{"formula": "tetragonal BaTiO3", "sg": "P4mm", "xc": "GW (G₀W₀@PBEsol)", "calculated band gap [eV]": 3.44, "experiment": "band gap 3.3 eV (tetragonal)"}
{"formula": "tetragonal Y2OsPt3Si4", "sg": "P-4m2, #115", "case": "+1.2% (001) biaxial strain", "xc": "HSE", "calculated band gap [eV]": 0.00}
{"formula": "monoclinic In3Al2GaN5P", "sg": "Cm, #8", "xc": "HSE", "calculated band gap [eV]": 0.00}
{"formula": "rocksalt NbC", "case": "+3.38% shear, axes [110] and [001]", "xc": "r²SCAN", "calculated band gap [eV]": 0.00, "experiment": "unstrained NbC (NaCl type, Fm-3m): band gap 0 eV (a metal, no gap)"}